First-principles data

formula & space group & functional & remark & energy of mixing ΔE_mix (reference states: Mg₂CdSe₃ and Mg₂HgSe₃, both in space group Cc) [meV atom⁻¹] \\
\hline
Mg4CdHgSe6 & P1 & DFT-LDA & doubtful: it includes the strain energy of another functional's geometry & 0.090 \\